First-principles data

According to TASK, tin substituting for gallium near the interface of amorphous HfO2 on amorphous InGa3Zn2O8 (z = 0.4 Å into a-InGa3Zn2O8 (z = 0 at interface 2), bonding neighbors: 4 O) (remark: one site in one model; a metastable level in HSE06; the glass itself may hold the carrier; not converged with the cell's size; the same calculation in HSE06 missed its lab check) has a thermodynamic transition level ε(0/-1) relative to the valence band maximum of amorphous InGa3Zn2O8 of 2.39 eV.
At the HISS level, C_O-H complex near the a-Al2O3/a-InGa3Zn2O8 interface (1.8 Å from interface 1 on the amorphous InGa3Zn2O8 side) (remark: one site in one model; one charge is only metastable; the glass itself may hold the carrier; the passivant doesn't stay bonded at the defect; includes a wider rearrangement of the stack; an unsure charge correction; the same calculation in HSE06 missed its lab check) shows a thermodynamic transition level ε(+7/+5) relative to the valence band maximum of amorphous InGa3Zn2O8 of 4.34 eV.